Calculations on F in an interstitial site at the Ga core of the perfect 60° dislocation in gallium(III) arsenide in F4̄3m, no. 216 (Burgers vector 1/2⟨110⟩, line along ⟨110⟩, glide plane (111), core structure: glide set, with a 5/7 ring and a single period, one defect per 16.0 Å of line) with DFT-r2SCAN (remark: this method missed its lab check in Si; includes the potential of a charged line, which depends on the cell) yield an E_b to the dislocation (q = -1, E_b > 0 attractive) of 1.39 eV.
With HSE06 on r2SCAN geometries, we obtain for interstitial Cu at the Al core of the perfect 60° dislocation in AlAs in F-43m (Burgers vector 1/2⟨110⟩, line along ⟨110⟩, glide plane (111), core structure: glide set, with a 5/7 ring and a single period, one defect per 16.1 Å of line) (remark: the same calculation in r2SCAN missed its lab check in Si; includes the potential of a charged line, which depends on the cell) a binding energy to the dislocation (positive = attractive) for a mid-gap Fermi level, charge state -1 at the core and +1 in the bulk of 0.37 eV, an E_b to the dislocation (q = +1, E_b > 0 attractive) of 0.17 eV and an E_b to the dislocation (q = -1, E_b > 0 attractive) of 2.57 eV.